compound; symmetry; case; functional; remark; electron affinity (EA) [eV]
Bi2 Sb2 Se3 Te3; Cm, monoclinic; nanosheet, thickness 1 layer; r2SCAN+D3(BJ)-ATM; doubtful; 4.69